{"compound": "the reaction N2H4* → 2 NH2* on Mo(110) precovered with 7.1 CO per nm²", "system": "1.12 nm² cell", "method": "harmonic transition-state theory on RPBE//rev-vdW-DF2", "remark": "any barrier to entering the layer is left out", "base-10 logarithm of the reaction probability per incident gas molecule at 300 °C, if not blocked by the layer": 0.0}
{"compound": "reaction Ru(cymene)(chd)* → Ru(chd)* + cymene* on Ru(10-15) precovered with 5.9 O per nm²", "system": "1.69 nm² cell, chd: 1,3-cyclohexadiene, cymene: p-cymene", "method": "harmonic transition-state theory on rev-vdW-DF2", "remark": "this method missed its lab check on clean surfaces' barriers; the barrier may be far too high, as the path may not begin at the reactant's lowest pose; the layer rearranges into a higher form than its reference, and a lower one may exist; the search may have missed a lower arrangement of the layer; the path may rise further; only an estimate, as no saddle converged; may be too fast, as any rise to the separated fragments isn't counted", "base-10 logarithm of the reaction probability per incident gas molecule at 300 °C, if not blocked by the layer": 0.0}